DFT results

| Formula | Symmetry | System | Method | Result |
|---|---|---|---|---|
| Sn3Ti5 | P6_3/mcm, No. 193 | Si substitutional on Ti (8-fold site), 1 out of 20 | rSCAN | density of electronic states g(E) within roughly 0.4 eV on either side of the Fermi level 0.838 states/eV per atom |
| AuPt2Hf | P4/mmm, No. 123 | (110)-oriented surface, thickness t = 9.7 Å | DFT (PBEsol) | work function Φ 4.8 eV |
| Al2Co3Nb | P4/mmm, No. 123 | (110)-oriented surface, thickness t = 7.8 Å | HSE06 hybrid DFT | work function Φ 4.5 eV |
| Al5Ni4Rh | P4/mmm, No. 123 | (110)-oriented surface, thickness t = 8.2 Å | HSE06 hybrid DFT | density of electronic states g(E) within roughly 0.2 eV on either side of the Fermi level 0.341 states/eV per atom |